First-principles data

## Nb2Ni3Al [P63/mmc]
r2SCAN results
average volume per atom: 13.3 Å³ per atom

## NbNiAs (niobium nickel arsenide) [#62], (100) face, t_film = 9.4 Å
HISS results
calculated band-gap energy: 0.00 eV

## Cu2HgIn2S5 (copper mercury indium sulfide) [#8]
HSE06 results
calculated minimum direct band gap: 0.757 eV
reciprocal of the direction-averaged inverse hole effective mass: 0.387 m_e

## trirutile O6V2W, substitutional P on the O site (P(O)) (site 1 of 2), sublattice concentration 1/24
r2SCAN+rVV10 results
density of states within about 0.4 eV of the Fermi energy: 0.332 states/eV per atom
spin polarisation of the electronic states near the Fermi level: 96.45 %
net spin magnetization integrated over the cell: 15 μ_B
maximum local spin moment: 1.600 μ_B

## NaZr3O6 (sodium zirconium oxide) [#8]
PBEsol results
calculated band-gap energy: 0.00 eV

## CuAlTe2 [Pm], sheet, 1 layer
HSE06+D3 results
remark: doubtful
energy of cleavage: 0.23 J/m^2

## Hf2AlSi2 (hafnium aluminum silicide) [#71], (100) face, t_film = 9.6 Å
r2SCAN+rVV10+SOC results
E_vac − EF: 4.48 eV

## Ta-Nb-Pt compound TaNbPt6 [#25]
PET-OMat-S (machine-learned potential) results
average volume per atom: 15.9 Å³ per atom

## Pd8Au2Te (palladium gold telluride) [#12], (110) face, t_film = 3.9 Å
PBEsol results
E_vac − EF: 5.02 eV

## MnFeGe [Cmcm]
PBEsol results
net spin moment: 0.90 μB per atom

## As3CV5 [#193]
PBEsol results
density of states within about 0.4 eV of the Fermi energy: 0.860 states/eV per atom

## Mn3FeAl4 [P4/mmm]
vdW-DF2 results
density of states within about 0.4 eV of the Fermi energy: 0.816 states/eV per atom
spin polarisation of the electronic states near the Fermi level: -41.80 %
maximum local spin moment: 2.095 μ_B

## Y-Ti-Co compound YTi2Co2 [#139], (100) face, t_film = 12.3 Å
HISS results
calculated band-gap energy: 0.00 eV

## Zr-Co-Pt compound Zr4CoPt [#124], (101) face, t_film = 8.3 Å
PBEsol results
E_vac − EF: 3.68 eV

## LaRhP (lanthanum rhodium phosphide) [#109], (110) face, t_film = 4.3 Å
HSEsol+SOC results
density of states within about 0.2 eV of the Fermi energy: 0.522 states/eV per atom

## Al2In3N2P3 [#44], (010) face, t_film = 5.8 Å
PBEsol results
γ_surf: 1.05 J/m^2